Simulation summary

r²SCAN+rVV10 run on adsorbate-free Ta(110), F atom (bonded to 3 Ta of the surface; one of 2 alike) of reacted NF3 (split into N (on Ta) and 3 × F (on Ta)), adsorption density 0.81 nm⁻² (remark: other products may be lower) finished: closest F–Ta contact distance to the surface = 2.17 Å, max. F-Ta bond length (adsorbate-substrate) = 2.22 Å, height h above the top non-H atom of the adsorbate-free slab = 1.4 Å